1. TaSi₂ in P6₂22, Nb dopant on a Ta site, Δμ_i ≤ 0 and vacancy E_f ≥ 0 as the only bounds on the rich limits, no limits from other compounds: optB86b-vdW on r2SCAN geometries (remark: not checked against measurements) defect formation energy of dissolved Nb, Ta-rich chemical potentials, bulk Nb reference -0.25 eV, defect formation energy of dissolved Nb, Si-rich chemical potentials, bulk Nb reference -1.61 eV
2. F-43m BAs host with tin incorporated at 1.56% of the boron lattice positions (5.7×10²⁰ cm⁻³), neutral dopants arranged periodically, fixed undoped r2SCAN cell, without spin-orbit interaction: DFT-r2SCAN (remark: the same calculation in HSE06 missed its lab check) Fermi energy E_F above the valence-band maximum (VBM) 1.479 eV, electron optical effective mass 0.335 m_0, bare plasma frequency ω_p 1.53 eV
3. hydroxyl-covered (0001) face of hexagonal La₂O₃ with an areal density of 10.0 OH nm⁻², reaction O-H* + La(iPrCp)3 → O-La(iPrCp)2* + iPrCpH (first ligand exchange), in-plane supercell area 1.20 nm²: rev-vdW-DF2//r2SCAN+rVV10 (remark: r2SCAN+rVV10 missed its lab check on barriers; a higher saddle may lie on the way; crowded by its periodic images) activation barrier relative to the adsorbed state 0.59 eV, transition-state energy relative to the separated reactants -1.21 eV, reverse activation barrier measured from the adsorbed final state 0.23 eV
4. bare GaAs(110), reaction Bi(CH3)3(g) → Bi(CH3)2* + CH3* (dissociative adsorption; Bi(CH3)2 goes to the As atom and CH3 to the Ga atom) at two bonded surface atoms (bare Ga and bare As), in-plane supercell area 1.35 nm²: r2SCAN+rVV10 q_Bader of the reacting As atom at the TS -0.78 e, q_Bader of the reacting Ga atom at the TS 0.86 e, q_Bader of the reacting Bi atom at the TS 1.16 e, q_Bader of the reacting C atom at the TS -0.48 e
5. pristine tetragonal W₂N (001), isostructural with β-Mo₂N, ordered monolayer of the carboxylic acid C5H10O2 (R-COOH → RCOO* + ½ H2, R = butyl), surface density 5.46 molecules per nm², 1 in each cell: optB88-vdW on rev-vdW-DF2 geometries (remark: this kind of calculation missed its lab check; such changes were mostly too negative; noisy by about 0.05 eV) work function change upon coating -1.53 eV
6. LaF₃(0001) facet, ligand transfer F* + TiBr4 → Br* + TiFBr3, which hands Br to a top La atom (originally bonded to 9 F), 1.33 nm² slab cell: transition-state theory on r2SCAN+rVV10 (remark: this method missed its lab check on barriers; a higher saddle may lie on the way; other bonds change too; the products lie above the transition state; the saddle may be that of another motion) log10(k/s⁻¹) from the adsorbed state at 150 °C 8.0, log10(k/s⁻¹) from the adsorbed state at 250 °C 8.8, log10(k/s⁻¹) from the adsorbed state at 350 °C 9.4
7. β-Si₃N₄, Ti dopant on a Si site paired with a C dopant on a Si site, total magnetic moment 1 μB for q = +1 and 0 μB for q = 0, metastable configuration at q = 0: HISS (remark: such values missed their lab check) PL FWHM (0 K, electron capture, initial charge +1) 0.67 eV
8. a-GeO₂, reaction Ge-O + NH3 → Ge-NH2 + H-O of one molecule with one Ge-O bond, at one typical 1.76 Å bond, attacked Ge bonded to O at 1.74, 1.75, 1.76 and 1.77 Å, leaving O bonded to 2 Ge at 126° to the bond: PBE0-D3(BJ) on r2SCAN+rVV10 geometries (remark: a learned potential made the glass; the attacked bond doesn't fully break) computed E_g(Γ) of the product cell 5.65 eV
9. reaction Al(N(CH3)2)3* → Al(N(CH3)2)2* + N(CH3)2* on Al/Sc-terminated Al3Sc(111) precovered with 3.4 N(CH3)2 per nm², slab cell with a surface area of 2.03 nm²: r2SCAN+rVV10//rev-vdW-DF2 (remark: the same calculation in rev-vdW-DF2 missed its lab check on clean surfaces' barriers; the layer rearranges into a higher form than its reference, and a lower one may exist) E_a from the adsorbed reactant 0.60 eV
10. distorted form of the adsorbate-free c-TaN(100) surface, C atom (bonded to 3 H and C; one of 8 alike) of intact adsorbed Ti(OiPr)4, surface concentration Γ = 0.65 nm⁻²: PBEsol ΔSCF on r2SCAN+rVV10 geometries (remark: not checked against measurements; the thin slab distorts; the surface is metastable, as it has a lower form; the slab is probably too thin, so it may be 0.4 eV off; the hole is probably overscreened in this small cell) core-level C 1s binding-energy shift (relative to C bonded to 3 H and C in gaseous Ti(OiPr)4, after adding the adsorbate-free surface's work function) -1.08 eV
11. aqueous equilibrium [Cu(NO3)2(H2O)2]⁻ + NO3⁻ ⇌ [Cu(NO3)3(H2O)]²⁻ + H2O, ligand, in any protonation state: nitrate: ωB97M-V/SMD//B3LYP-D4 with 12 explicit outer waters (remark: this method missed its lab check; the method's mean absolute error on like measurements is 2.5 log units) base-10 logarithm of the binding constant K at 25 °C -0.8, Δ_rG⦵(25 °C) 4.7 kJ/mol
12. first transition state in the aqueous cleavage of the Si-Si bond of Si(SiH₃)(OH)₂-SiH₃ (a cluster model of silicon) by HF, 6 further explicit waters, etchant at 1 mol/L, associative path; at this point: Si-F forms: ωB97M-V/SMD//B3LYP-D4 Wiberg bond order between the central Si and the leaving Si 0.93, net atomic charge of the silicon centre from intrinsic atomic orbitals 1.07 e, IAO-derived partial atomic charge on the Si being displaced 0.35 e, Si-F WBO (bond being formed) 0.16
13. a-HfO₂/a-InGa₃Zn₂O₈ stack, O atom (bonded to 1 Ga at 1.98 Å and 3 Hf at 2.19 to 2.35 Å; 2.2 Å from the defect's centre; 1.4 Å into the amorphous HfO2 from the interface) at an O vacancy (charge +2; 2.0 Å into the amorphous HfO2 from the interface) in a stack: DFT-HSE06 (remark: one small model of the interface) q_IAO(O) in the ground state -0.81 e
14. wurtzite AlN in P6₃mc, Li dopant on an Al site paired with a Ga dopant on an Al site, charge +1, spin 3/2, about Cs symmetry, nucleus: Al with 4 N at 1.87 to 1.90 Å, 1.9 Å from the atom with the most spin, mean of 2 alike: DFT-HSE06 (remark: the isotropic part lacks core polarization) a_iso(²⁷Al) -9.07 MHz, ²⁷Al dipolar hyperfine coupling b (A_∥ = a_iso + 2b) 0.40 MHz
15. 4H-SiC, Sc dopant on a Si site paired with a Cl dopant on a C site, 4H polytype, charge +2, on the C site with 4 Si at 1.89 Å and the Si site with 4 C at 1.88 to 1.89 Å, atom: Sc with 4 C at 2.06 to 2.33 Å, 1 Cl at 2.49 Å and 3 Si at 2.66 to 2.67 Å, part of the defect: HSE06 ΔSCF on r2SCAN geometries (remark: such values missed their lab check, which had only other elements) Sc 2p XPS chemical shift vs. Sc on the Si site (q = -1) 1.07 eV
16. B1 MgO, S dopant on an O site, charge +3, spin 1/2, about C1 symmetry, nucleus: O with 6 Mg at 2.07 to 2.14 Å, 5.51 Å from the atom with the most spin: r2SCAN on HSE06 geometries (remark: this charge is never the stable one) quadrupolar coupling constant χ of oxygen-17 -0.69 MHz, site spin magnetisation (Voronoi-cell integration) 0.027 electrons